With r²SCAN+U and HSE06, we obtain for ZnCr2SnO6 [R3] an effective e$_{33}$ along the optimum direction of 0.62 C m⁻², a maximum longitudinal piezoelectric coefficient d$_{33}$* of 3.6 pC/N, a maximum shear piezoelectric coefficient d of 5.3 pC/N, an absolute value of the hydrostatic piezoelectric charge coefficient of 0.6 pC/N, a maximum g$_{33}$ over all directions of 27.4 mV m/N and a max. coupling kt² of 1.0 %.

Calculations on ZrRhSb [F$\bar{4}$3m] with DFT (r2SCAN) yield an effective e$_{33}$ along the optimum direction of 0.37 C m⁻², a maximum longitudinal piezoelectric coefficient d$_{33}$* of 2.6 pC/N, a maximum shear piezoelectric coefficient d of 4.4 pC/N, an absolute value of the hydrostatic piezoelectric charge coefficient of 0.0 pC/N, a maximum g$_{33}$ over all directions of 13.3 mV m/N and a max. coupling kt² of 0.3 %.

Calculations on Sr4SbPO [I4mm] with r²SCAN+rVV10 and r²SCAN yield an effective e$_{33}$ along the optimum direction of 0.62 C m⁻², a maximum longitudinal piezoelectric coefficient d$_{33}$* of 9.3 pC/N, a maximum shear piezoelectric coefficient d of 9.6 pC/N, an absolute value of the hydrostatic piezoelectric charge coefficient of 4.1 pC/N, a maximum g$_{33}$ over all directions of 72.0 mV m/N and a max. coupling kt² of 3.7 %.

With r²SCAN+rVV10 and r²SCAN, we obtain for BaAs$_2$ [Pc] an effective e$_{33}$ along the optimum direction of 0.25 C m⁻², a maximum longitudinal piezoelectric coefficient d$_{33}$* of 5.7 pC/N, a maximum shear piezoelectric coefficient d of 11.0 pC/N, an absolute value of the hydrostatic piezoelectric charge coefficient of 0.6 pC/N, a maximum g$_{33}$ over all directions of 35.3 mV m/N and a max. coupling kt² of 0.6 %.

Calculations on ZnTa2O6 [P321] with DFT (r2SCAN) yield an effective e$_{33}$ along the optimum direction of 0.17 C m⁻², a maximum longitudinal piezoelectric coefficient d$_{33}$* of 0.8 pC/N, a maximum shear piezoelectric coefficient d of 5.4 pC/N, an absolute value of the hydrostatic piezoelectric charge coefficient of 0.0 pC/N, a maximum g$_{33}$ over all directions of 3.7 mV m/N and a max. coupling kt² of 0.0 %.

Calculations on GeB4O7 [Pmn21] with DFT (r2SCAN) yield an effective e$_{33}$ along the optimum direction of 1.05 C m⁻², a maximum longitudinal piezoelectric coefficient d$_{33}$* of 4.1 pC/N, a maximum shear piezoelectric coefficient d of 7.9 pC/N, an absolute value of the hydrostatic piezoelectric charge coefficient of 4.0 pC/N, a maximum g$_{33}$ over all directions of 40.4 mV m/N and a max. coupling kt² of 3.8 %.

Calculations on AlVSbO$_6$ [P4$_2$nm] with r²SCAN+U and HSE06 yield an effective e$_{33}$ along the optimum direction of 0.27 C m⁻², a maximum longitudinal piezoelectric coefficient d$_{33}$* of 0.7 pC/N, a maximum shear piezoelectric coefficient d of 1.3 pC/N, an absolute value of the hydrostatic piezoelectric charge coefficient of 0.3 pC/N, a maximum g$_{33}$ over all directions of 4.9 mV m/N and a max. coupling kt² of 0.1 %.

With r²SCAN+rVV10 and r²SCAN, we obtain for BaSrAuP [F$\bar{4}$3m] an effective e$_{33}$ along the optimum direction of 0.21 C m⁻², a maximum longitudinal piezoelectric coefficient d$_{33}$* of 5.4 pC/N, a maximum shear piezoelectric coefficient d of 9.3 pC/N, an absolute value of the hydrostatic piezoelectric charge coefficient of 0.0 pC/N, a maximum g$_{33}$ over all directions of 18.7 mV m/N and a max. coupling kt² of 0.2 %.

With DFT (r2SCAN), we obtain for Y$_4$C$_3$ [I$\bar{4}$3d] an effective e$_{33}$ along the optimum direction of 3.60 C m⁻², a maximum longitudinal piezoelectric coefficient d$_{33}$* of 58.1 pC/N, a maximum shear piezoelectric coefficient d of 101 pC/N, an absolute value of the hydrostatic piezoelectric charge coefficient of 0.0 pC/N, a maximum g$_{33}$ over all directions of 56.1 mV m/N and a max. coupling kt² of 12.7 %.

With PBEsol+U, we obtain for barium manganese fluoride [Cmc2$_1$] an effective e$_{33}$ along the optimum direction of 0.46 C m⁻², a maximum longitudinal piezoelectric coefficient d$_{33}$* of 13.5 pC/N, a maximum shear piezoelectric coefficient d of 22.0 pC/N, an absolute value of the hydrostatic piezoelectric charge coefficient of 4.5 pC/N, a maximum g$_{33}$ over all directions of 140 mV m/N and a max. coupling kt² of 3.4 %.

Calculations on YAs$_3$O$_9$ [Cc] with DFT (r2SCAN) yield an effective e$_{33}$ along the optimum direction of 0.24 C m⁻², a maximum longitudinal piezoelectric coefficient d$_{33}$* of 6.1 pC/N, a maximum shear piezoelectric coefficient d of 10.2 pC/N, an absolute value of the hydrostatic piezoelectric charge coefficient of 4.4 pC/N, a maximum g$_{33}$ over all directions of 107 mV m/N and a max. coupling kt² of 1.6 %.

Calculations on ZnInGaTe$_4$ [I$\bar{4}$] with r²SCAN+rVV10 and r²SCAN yield an effective e$_{33}$ along the optimum direction of 0.12 C m⁻², a maximum longitudinal piezoelectric coefficient d$_{33}$* of 2.3 pC/N, a maximum shear piezoelectric coefficient d of 4.6 pC/N, an absolute value of the hydrostatic piezoelectric charge coefficient of 0.0 pC/N, a maximum g$_{33}$ over all directions of 22.0 mV m/N and a max. coupling kt² of 0.2 %.

Calculations on Ba$_3$SnS$_4$ [Pmm2] with r²SCAN+rVV10 and r²SCAN yield an effective e$_{33}$ along the optimum direction of 1.65 C m⁻², an absolute value of the hydrostatic piezoelectric charge coefficient of 17.1 pC/N, a maximum g$_{33}$ over all directions of 235 mV m/N and a max. coupling kt² of 15.6 %.

Calculations on CdIn$_2$SiAs$_4$ [I$\bar{4}$2m] with r²SCAN+rVV10 and r²SCAN yield an effective e$_{33}$ along the optimum direction of 0.03 C m⁻², a maximum longitudinal piezoelectric coefficient d$_{33}$* of 0.4 pC/N, a maximum shear piezoelectric coefficient d of 1.9 pC/N, an absolute value of the hydrostatic piezoelectric charge coefficient of 0.0 pC/N, a maximum g$_{33}$ over all directions of 2.7 mV m/N and a max. coupling kt² of 0.0 %.

Calculations on MnIn2TiO6 [R3] with r²SCAN+U and HSE06 yield an effective e$_{33}$ along the optimum direction of 1.53 C m⁻², a maximum longitudinal piezoelectric coefficient d$_{33}$* of 9.5 pC/N, a maximum shear piezoelectric coefficient d of 17.8 pC/N, an absolute value of the hydrostatic piezoelectric charge coefficient of 7.0 pC/N, a maximum g$_{33}$ over all directions of 54.8 mV m/N and a max. coupling kt² of 5.9 %.

Calculations on AgMnV$_2$O$_7$ [C2] with r²SCAN+U and HSE06 yield an effective e$_{33}$ along the optimum direction of 0.96 C m⁻², a maximum longitudinal piezoelectric coefficient d$_{33}$* of 15.4 pC/N, an absolute value of the hydrostatic piezoelectric charge coefficient of 8.4 pC/N, a maximum g$_{33}$ over all directions of 149 mV m/N, a max. coupling kt² of 5.5 % and a square of the largest thickness-shear coupling factor k of 14.1 %.

Calculations on SrCaMgAs$_2$ [Cmc2$_1$] with r²SCAN+rVV10 and r²SCAN yield an effective e$_{33}$ along the optimum direction of 0.83 C m⁻², a maximum longitudinal piezoelectric coefficient d$_{33}$* of 25.9 pC/N, a maximum shear piezoelectric coefficient d of 33.4 pC/N, an absolute value of the hydrostatic piezoelectric charge coefficient of 10.3 pC/N, a maximum g$_{33}$ over all directions of 144 mV m/N and a max. coupling kt² of 8.3 %.

Calculations on Sr$_2$CoGe$_2$O$_7$ [P$\bar{4}$2$_1$m] with r²SCAN+U and HSE06 yield an effective e$_{33}$ along the optimum direction of 0.08 C m⁻², a maximum longitudinal piezoelectric coefficient d$_{33}$* of 1.5 pC/N, a maximum shear piezoelectric coefficient d of 4.2 pC/N, an absolute value of the hydrostatic piezoelectric charge coefficient of 0.0 pC/N, a maximum g$_{33}$ over all directions of 18.2 mV m/N and a max. coupling kt² of 0.1 %.

With DFT (r2SCAN), we obtain for Cu$_2$HgSiSe$_2$S$_2$ [Fmm2] an effective e$_{33}$ along the optimum direction of 0.45 C m⁻², a maximum longitudinal piezoelectric coefficient d$_{33}$* of 6.8 pC/N, a maximum shear piezoelectric coefficient d of 19.1 pC/N, an absolute value of the hydrostatic piezoelectric charge coefficient of 2.9 pC/N, a maximum g$_{33}$ over all directions of 47.2 mV m/N and a max. coupling kt² of 1.3 %.

With r²SCAN+rVV10 and r²SCAN, we obtain for InAl4Sb5 [Imm2] an effective e$_{33}$ along the optimum direction of 0.10 C m⁻², a maximum longitudinal piezoelectric coefficient d$_{33}$* of 1.3 pC/N, a maximum shear piezoelectric coefficient d of 2.4 pC/N, an absolute value of the hydrostatic piezoelectric charge coefficient of 0.0 pC/N, a maximum g$_{33}$ over all directions of 11.9 mV m/N and a max. coupling kt² of 0.1 %.

Calculations on LaYGa$_2$O$_6$ [Pmc2$_1$] with DFT (r2SCAN) yield an effective e$_{33}$ along the optimum direction of 0.24 C m⁻², a maximum longitudinal piezoelectric coefficient d$_{33}$* of 1.3 pC/N, a maximum shear piezoelectric coefficient d of 2.1 pC/N, an absolute value of the hydrostatic piezoelectric charge coefficient of 0.4 pC/N, a maximum g$_{33}$ over all directions of 6.6 mV m/N and a max. coupling kt² of 0.1 %.

With r²SCAN+U and HSE06, we obtain for alpha-Li$_3$CrF$_6$ an effective e$_{33}$ along the optimum direction of 0.17 C m⁻², a maximum longitudinal piezoelectric coefficient d$_{33}$* of 1.8 pC/N, a maximum shear piezoelectric coefficient d of 3.9 pC/N, an absolute value of the hydrostatic piezoelectric charge coefficient of 1.0 pC/N, a maximum g$_{33}$ over all directions of 27.9 mV m/N and a max. coupling kt² of 0.4 %.

With r²SCAN+rVV10 and r²SCAN, we obtain for InGaTe$_3$ [Cc] an effective e$_{33}$ along the optimum direction of 0.24 C m⁻², a maximum longitudinal piezoelectric coefficient d$_{33}$* of 5.1 pC/N, a maximum shear piezoelectric coefficient d of 12.2 pC/N, an absolute value of the hydrostatic piezoelectric charge coefficient of 2.1 pC/N, a maximum g$_{33}$ over all directions of 46.4 mV m/N and a max. coupling kt² of 0.9 %.

Calculations on Ag3(SO4)F [P-43m] with DFT (r2SCAN) yield an effective e$_{33}$ along the optimum direction of 0.58 C m⁻², a maximum longitudinal piezoelectric coefficient d$_{33}$* of 32.6 pC/N, a maximum shear piezoelectric coefficient d of 56.5 pC/N, an absolute value of the hydrostatic piezoelectric charge coefficient of 0.0 pC/N, a maximum g$_{33}$ over all directions of 309 mV m/N and a max. coupling kt² of 4.9 %.